Calculated properties

crystal	space group	system	method	remark	result
pre-reaction complex of the gas-phase ligand exchange Rh(CH<sub>3</sub>)<sub>2</sub>Cl + Al(CH<sub>3</sub>)<sub>3</sub> → Rh(CH<sub>3</sub>)<sub>3</sub> + Al(CH<sub>3</sub>)<sub>2</sub>Cl	-	singlet spin state	PBE0-D3(BJ)//ωB97X-D3(BJ)	not checked against measurements	H − H(separated reactants) at 298 K -108.2 kJ mol⁻¹
tetragonal HfO<sub>4</sub>Si	#141	Ti atom occupying a Hf lattice site (Ti<sub>Hf</sub>), charge state -1, S = 1/2, approximately D<sub>2d</sub> symmetry	r2SCAN on HSE06 geometries	-	net unpaired spin on all hafnium atoms combined 0.01 electrons; net unpaired spin on all oxygen atoms combined 0.06 electrons; net unpaired spin on all silicon atoms combined 0.01 electrons; net unpaired spin on all titanium atoms combined 0.92 electrons